Calculated properties

Within RPBE, a regular Si-Ge bond near the interface of SiO2 on Ge(001) (0.2 Å into the amorphous SiO2 from interface 2, total charge 0, reaction: Si-Ge + HF → Si-F + H-Ge) (remark: one path at one site in one model; an end point may not be fully relaxed; not checked against measurements) is found to have an energy of the transition state relative to the neutral site alone and HF in the gas of 1.58 eV and an energy of the final state relative to the neutral site alone and HF in the gas of 0.11 eV.
Within r²SCAN+rVV10, a normal Hf-O bond in the near-interface region of HfO$_2$ on Si(001) (1.7 Å into the amorphous HfO2 from interface 1, the upper (001) face of Si against HfO2, total charge 0, reaction: among the atoms of Hf-O + HF, a step that breaks Si-O, O-Hf, O-H and Hf-F and forms Si-F, O-H and O-Hf) (remark: one path at one site in one model; a more direct path may be much lower; an end point may not be fully relaxed; not checked against measurements) is found to have an energy of the transition state relative to the neutral site alone and HF in the gas of 1.32 eV.